{"compound": "amorphous In-Ga-Zn oxide (In:Ga:Zn = 2:1:3)", "system": "Zn atom (bonded to 4 O; 3.77 Å from the defect) at an O vacancy with one H 3.7 Å away (charge +1; as H on metal; the missing O was bonded to 3 In and 2 Zn; the metals nearest to the vacant site are Zn at 2.2 Å, In at 2.2 Å, In at 2.3 Å, In at 2.5 Å and Zn at 2.5 Å)", "method": "LAK on r²SCAN geometries", "remark": "such values missed their lab check; a learned potential made the glass", "C_Q (e²qQ/h) of ⁶⁷Zn [MHz]": -18.0}